Ca2MgPd2 [Immm] by RPBE (remark: not checked against measurements) -> resistivity–mean free path product for transport along a, constant-λ approximation 13.4 ×10⁻¹⁶ Ω m², ρ₀λ product along b (constant mean free path approximation) 14.3 ×10⁻¹⁶ Ω m², resistivity–mean free path product for transport along c, constant-λ approximation 17.8 ×10⁻¹⁶ Ω m², direction-averaged ρ₀λ product (constant mean free path approximation) 14.9 ×10⁻¹⁶ Ω m²